Task: estimate the LAK on r2SCAN geometries result for an O atom (bonded to 1 In, 2 Ga and 1 Zn; 3.16 Å from the defect) at an O vacancy (charge 0; the missing O was bonded to 2 In and 1 Ga; nearest metals Ga at 1.7 Å, In at 1.9 Å, In at 2.7 Å, In at 3.5 Å and In at 3.6 Å) in amorphous InGaZnO4 (remark: such values missed their lab check; a learned potential made the glass).
Answer: nuclear quadrupole coupling constant C_Q of ¹⁷O 3.84 MHz